Simulation summary

Si in place of one Ni atom 1.7 Å below the Ni/Si-terminated NiSi(111) surface, axes b < a < c by rev-vdW-DF2 (remark: this method missed its lab check on pure metals; metastable, as the impurity lies lower away from the site) => Si-for-Ni substitutional energy E_subst (reference states: pure solid Si, pure ferromagnetic solid Ni) 1.95 eV, seg. energy (ref. like site at depth 4.0 Å, negative favors this site) -0.44 eV
Ta_Ni in δ-Ni2Si(100) (Ni-terminated, 0.7 Å below the surface), lattice parameters b < a < c by rev-vdW-DF2 (remark: this method missed its lab check on pure metals; the clean slab may be magnetic; a host atom moved far off its site) => Ta-for-Ni substitutional energy E_subst (reference states: pure solid Ta, pure ferromagnetic solid Ni) 1.48 eV
Ni_W defect 5.1 Å beneath the Si-terminated surface of tetragonal WSi2(112) by rev-vdW-DF2 (remark: this method missed its lab check on pure metals) => substitutional formation energy referenced to ferromagnetic solid Ni and to solid W 1.33 eV
Pd in place of one Ti atom 1.8 Å below the Si-terminated C54-TiSi2(111) surface, axes a < b < c by RPBE on rescaled rev-vdW-DF2 geometries (remark: the same calculation in rev-vdW-DF2 missed its lab check on pure metals; the clean surface is partly reconstructed) => formation energy of substitutional Pd on the Ti site (referenced to the elemental solids) 1.19 eV, seg. energy (ref. like site at depth 4.7 Å, negative favors this site) -0.37 eV
B-substituted Al3Ti(110) (Al-terminated, one Al → B, site depth 4.0 Å) by RPBE on rescaled rev-vdW-DF2 geometries (remark: the same calculation in rev-vdW-DF2 missed its lab check on pure metals) => formation energy of substitutional B at the Al site relative to BH3(g) − 3/2 H2(g) and Al(s) 0.65 eV
O substituting for one Ru atom in the top layer of the Al/Ru-terminated RuAl(110) surface, relaxed O position: off-site by BEEF-vdW on rescaled rev-vdW-DF2 geometries (remark: the same calculation in rev-vdW-DF2 missed its lab check on pure metals; metastable, as the impurity lies lower away from the site) => substitution energy of O for Ru (O referenced to gas-phase H2O minus H2, Ru to solid Ru) 0.10 eV, seg. energy (ref. like site at depth 4.2 Å, negative favors this site) -2.55 eV
S-substituted PtSi(011) (Si-terminated, one Si → S, site depth 3.1 Å), lattice parameters b < a < c by rev-vdW-DF2 (remark: this method missed its lab check on pure metals) => substitution energy of S for Si (S referenced to gas-phase H2S minus H2, Si to solid Si) 2.00 eV, seg. energy (ref. like site at depth 5.1 Å, negative favors this site) 0.25 eV
Al3Sc(111) slab with one N atom substituted at the Al site 2.5 Å below its Al/Sc-terminated surface, relaxed N position: off-site by RPBE on rescaled rev-vdW-DF2 geometries (remark: the same calculation in rev-vdW-DF2 missed its lab check on pure metals) => formation energy of substitutional N at the Al site relative to NH3(g) − 3/2 H2(g) and Al(s) 1.21 eV, seg. energy (ref. like site at depth 4.9 Å, negative favors this site) -0.09 eV
Zr in place of one Si atom 4.5 Å below the Si-terminated CoSi2(111) surface by rev-vdW-DF2 (remark: this method missed its lab check on pure metals; the thin clean slab is slightly more stable with its upper planes slid) => formation energy of substitutional Zr on the Si site (referenced to the elemental solids) 0.43 eV, seg. energy (ref. like site at depth 6.1 Å, negative favors this site) -0.02 eV
substitutional Sn impurity at a lattice site 5.2 Å beneath the (111) surface of Mo by rev-vdW-DF2 (remark: this method missed its lab check on pure metals) => energy change on replacing one molybdenum atom with tin (source: solid α-tin, sink: solid molybdenum) 1.09 eV
substitutional P impurity at a lattice site 2.3 Å beneath the (111) surface of Pt, relaxed P position: off-site by BEEF-vdW on rescaled rev-vdW-DF2 geometries (remark: the same calculation in rev-vdW-DF2 missed its lab check on pure metals) => formation energy of substitutional P at the Pt site relative to PH3(g) − 3/2 H2(g) and Pt(s) -1.14 eV, seg. energy (ref. like site at depth 4.6 Å, negative favors this site) -0.81 eV
Al in place of one Ir atom 2.2 Å below the stepped Ir(211) surface by rev-vdW-DF2 (remark: this method missed its lab check on pure metals) => formation energy of substitutional Al on the Ir site (referenced to the elemental solids) -1.82 eV, seg. energy (ref. like site at depth 4.6 Å, negative favors this site) -0.55 eV
C in place of one Rh atom 4.0 Å below the Rh(110) surface, C relaxes off the site by RPBE on rescaled rev-vdW-DF2 geometries (remark: the same calculation in rev-vdW-DF2 missed its lab check on pure metals) => reaction energy for C substitution on the Rh site, consuming CH4(g) and producing 2 H2(g) and Rh(s) 3.48 eV, seg. energy (ref. like site at depth 5.2 Å, negative favors this site) 0.06 eV
Ni_Si defect in the first atomic layer of Si-terminated t-MoSi2(112), relaxed Ni position: off-site by rev-vdW-DF2 (remark: this method missed its lab check on pure metals) => substitutional formation energy referenced to ferromagnetic solid Ni and to solid Si 0.77 eV, seg. energy (ref. like site at depth 4.4 Å, negative favors this site) -0.94 eV
Sc-terminated ScSi(010) with one Si atom 0.4 Å below the surface replaced by N, axes c < a < b, N relaxes off the site by r2SCAN+rVV10 on rescaled rev-vdW-DF2 geometries (remark: the same calculation in rev-vdW-DF2 missed its lab check on pure metals; run without spin, though it may be magnetic; a host atom moved far off its site) => formation energy of substitutional N at the Si site relative to NH3(g) − 3/2 H2(g) and Si(s) 1.22 eV, seg. energy (ref. like site at depth 5.4 Å, negative favors this site) -0.55 eV
MnP-type RhSi(011) slab in which one Rh atom 3.3 Å below the Si-terminated surface is replaced by Ag, lattice parameters b < a < c by RPBE on rescaled rev-vdW-DF2 geometries (remark: the same calculation in rev-vdW-DF2 missed its lab check on pure metals) => formation energy of substitutional Ag on the Rh site (referenced to the elemental solids) 2.13 eV